Computed values

| Compound | Symmetry | Functional | Computed band gap [eV] |
|---|---|---|---|
| ZnIn2CrO6 | P1 | r2SCAN+U | 0.84 |